| Compound | Symmetry | Case | Theory | Remark | Result |
|---|---|---|---|---|---|
| orthorhombic FeAsSe | Pmn2_1 | - | r2SCAN with spin–orbit coupling | - | Fe orbital magnetic moment (spin quantization axis along b) 0.030 μ_B; iron orbital moment m_orb for S ∥ a 0.026 μ_B |
| MoPd6In | P4/mmm | - | r2SCAN with spin–orbit coupling | - | μ_orb of Mo (spins ∥ c) -0.012 μ_B; molybdenum orbital moment m_orb for S ∥ a -0.020 μ_B |
| Cs4Ni3O6 | P-1 | - | r2SCAN+U | - | spontaneous magnetization 0.089 T |
| orthorhombic MnFe14Ir | Cmmm | - | r2SCAN | - | unsigned quadrupole coupling constant (QCC) of Ir 52.8 MHz; highest NQR transition frequency for Ir 29.7 MHz |
| orthorhombic La2MnGe3 | Pmm2 | - | r2SCAN with spin–orbit coupling | - | manganese orbital moment m_orb for S ∥ a 0.015 μ_B; Mn orbital magnetic moment (spin quantization axis along b) 0.003 μ_B |
| Ni2VS3 | P21/m | - | r2SCAN with spin–orbit coupling | - | magnetocrystalline anisotropy energy per unit volume 0.28 MJ/m³; E_MCA 0.057 meV per magnetic atom |
| orthorhombic YOF | Pnma | antisite F on the O sublattice, at the allowed chemical potentials that minimize its formation energy | r2SCAN with HSE06 band edges | further charges may be stable | formation energy at the VBM for charge state +1 -4.49 eV; formation energy at the VBM for charge state 0 0.95 eV; formation energy at the VBM for charge state -1 6.58 eV |
| amorphous Sb14Ge12Se59.2S14.8 | - | - | HSE06 | a learned potential made the glass | calculated Eg (without band tails) 2.302 eV |
| BaGeTeO6 | P312 | interstitial O | r2SCAN with HSE06 band edges | - | (2+/+) CTL above the VBM 1.01 eV |
| cubic NiH | Fm-3m | - | r2SCAN | - | lowest plasmon excitation energy 20.34 eV |
| rhombohedral BaTiF6 | R-3m | - | GW (G0W0 from r2SCAN) | - | calculated VBM–CBM gap 8.49 eV |
| Mo2FeB2 | P4/mbm | neutral Mo vacancy, Mo-rich | r2SCAN | - | defect formation energy 3.18 eV |
| gamma-Y2Si2O7 | - | O self-interstitial, at the allowed chemical potentials that minimize its formation energy | r2SCAN with HSE06 band edges | - | formation energy at the VBM for charge state +2 0.34 eV |
| cubic Si(111)/orthorhombic YF3(101) interface | - | - | r2SCAN+rVV10 | - | W_sep 0.69 J m⁻²; interface dipole 1.45 eV |
| monoclinic RhIrPt6 | C2/m | 193Ir Mössbauer resonance | r2SCAN | - | Ir Mössbauer ΔEQ -0.15 mm/s; principal component of the electric field gradient at the iridium site -0.93 ×10²¹ V/m²; Ir quadrupolar asymmetry parameter ηQ 0.28 |
| 3R-CaGe2 | R-3m | holes | HSE06 with spin–orbit coupling | - | S (300 K, doping 1e+18 cm⁻³) -23 μV K⁻¹; S (300 K, doping 1e+19 cm⁻³) -23 μV K⁻¹; S (300 K, doping 1e+20 cm⁻³) -22 μV K⁻¹; S (300 K, doping 1e+21 cm⁻³) 8 μV K⁻¹ |